Simulation summary

When the band of the antisymmetric deformation of CH3 bonded to C (4 modes per cell) at the reacting site after the step O-H* + Ru(EtCp)(dmpd) → O-Ru(dmpd)* + EtCpH (dmpd = 2,4-dimethylpentadienyl) on hydroxylated α-cristobalite SiO2(101) (single silanols, 4.9 OH/nm²) (1.6 nm² surface cell) is calculated with rev-vdW-DF2 (remark: such values missed their lab check in r2SCAN+rVV10; the product may have lower forms), the intensity-weighted centroid of the harmonic frequencies is 1427 cm⁻¹. When the band of the O-H stretch of hydrogen-bonded OH bonded to Si (one mode per cell) at the reacting site after the step O-H* + HfCl4 → O-HfCl3* + HCl on OH-terminated Si(111) (one OH per surface Si atom) (1.2 nm² surface cell) is calculated with PBEsol (remark: an idealized termination; the product may have lower forms), the harmonic wavenumber is 3348 cm⁻¹. When the band of the Hf-O stretch of OH bonded to two Hf (the lower in wavenumber of 2 such; one mode per cell) at the reacting site after the step O-H* + HfCl4 → O-HfCl3* + HCl on hydroxylated monoclinic HfO2(-111), with 2.3 terminal OH and 2.3 bridging OH per nm² (1.3 nm² cell) is calculated with PBEsol (remark: such values missed their lab check in r2SCAN+rVV10; the product may have lower forms; less sure, as it couples to atoms that were held), the harmonic wavenumber is 425 cm⁻¹. When the band of the antisymmetric deformation of CH3 bonded to Ga (4 modes per cell) at the reacting site before the step O-GaMe2* + H2O → O-GaMe(OH)* + CH4 (earlier: GaMe3 binds at O-H and loses Me as CH4) on amorphous InGaZnO4 with a surface OH density of 6.9 nm⁻² (1.2 nm² surface cell) is calculated with rev-vdW-DF2 (remark: such values missed their lab check in r2SCAN+rVV10; one small patch, and a learned potential made the glass), the intensity-weighted centroid of the harmonic frequencies is 1403 cm⁻¹. We ran r2SCAN+rVV10 on a gain peak (mostly the C-H stretch of CH bonded to two C and Ru) in the infrared difference spectrum (after less before, reacting groups only, field normal to the surface, 20 cm-1 line width) of the step RuCp2 → C10H9Ru* + H* (RuCp2 dissociates at a C-H bond of a ring) on bare ruthenium (0001) substrate (1.0 nm² surface cell) (remark: such values missed their lab check in r2SCAN+rVV10; the product may have lower forms) and found that its harmonic wavenumber is 3232 cm⁻¹. When the band of the antisymmetric Hf-N stretch of N bonded to two C and Hf (mixed with the rock of CH3 bonded to N; symmetric N-C stretch of CH3 bonded to N; 2 modes per cell) at the reacting site after the step O-H* + Hf(NMe2)4 → O-Hf(NMe2)3* + HNMe2 on Si0.5Ge0.5(100), dimers OH-terminated on Si and H-terminated on Ge, alternating sides along the row (1.2 nm² surface cell) is calculated with PBEsol (remark: one random arrangement of the alloy; the product may have lower forms), the intensity-weighted centroid of the harmonic frequencies is 526 cm⁻¹. We ran HSE06 at r2SCAN's lattice on the (H_i–V_O) defect complex in alpha-SnO (P4/nmm, No. 129) (charge +1, Cs but nearly D2d symmetry, local vibrational mode: the highest of 3) (remark: the H fills the vacancy) and found that its harmonic vibrational frequency (72-site supercell, single k-point) is 870 cm⁻¹. We ran PBEsol on the band of the Mo-O stretch of O bonded to Al and Mo (one mode per cell) at the reacting site before the step O-MoCl4* + H2O → O-MoCl3(OH)* + HCl (earlier: MoCl5 binds at O-H and loses Cl as HCl) on hydroxylated α-Al2O3(0001) slab bearing 15.3 bridging OH per square nanometer of surface (1.4 nm² surface cell) (remark: such values missed their lab check in r2SCAN+rVV10) and found that its harmonic wavenumber is 912 cm⁻¹. We ran r2SCAN on the (Mg_Ga–B_Ga) defect complex in GaN (charge 0, C1 symmetry, local vibrational mode: the 6th highest of 9, mostly of atoms other than the defect's B, in a phonon gap) (remark: its lab check passed, but had no case like this) and found that its harmonic wavenumber is 487 cm⁻¹ and its harmonic vibrational frequency with one ¹⁴N atom 1.53 Å from the defect's B replaced by ¹⁵N is 479 cm⁻¹. We ran r2SCAN on the (N_P–Mg_Ga) defect complex in GaP (charge -1, C3v symmetry, local vibrational mode: the 2nd highest of 3, mainly a stretch of Mg-N) and found that its harmonic wavenumber is 500 cm⁻¹, its harmonic vibrational frequency (64-site supercell, single k-point) is 507 cm⁻¹, its harmonic wavenumber after ¹⁴N → ¹⁵N isotopic substitution at the defect N atom is 486 cm⁻¹ and its harmonic vibrational wavenumber after ²⁴Mg → ²⁶Mg substitution of the defect Mg atom is 497 cm⁻¹. When the band of the skeletal bend at C bonded to O and Ru (mixed with the skeletal bend at Ru bonded to six C and N; 2 modes per cell) at the reacting site after the step Ru(dmbd)(CO)3 → Ru(dmbd)(CO)2* + CO (dmbd = 2,3-dimethylbutadiene) on β-Si3N4(0001) with 6.0 NH2 and 6.0 NH per nm² (1.5 nm² cell) is calculated with r2SCAN+rVV10 (remark: such values missed their lab check in r2SCAN+rVV10; the product may have lower forms; less sure, as it couples to atoms that were held), the intensity-weighted centroid of the harmonic frequencies is 474 cm⁻¹. We ran r2SCAN on Mg on Si's site next to interstitial F in 4H-SiC (P63mc) (4H polytype, charge -1, C1 but nearly Cs symmetry, local vibrational mode: the highest of 6 found about its light atoms, mainly a stretch of C-F) (remark: the structure changed as it relaxed; further local modes may be missing) and found that its harmonic wavenumber is 1033 cm⁻¹, its harmonic vibrational wavenumber after ²⁴Mg → ²⁶Mg substitution of the defect Mg atom is 1032 cm⁻¹ and its harmonic frequency with ¹³C replacing one ¹²C atom 1.43 Å from the defect's F is 1017 cm⁻¹.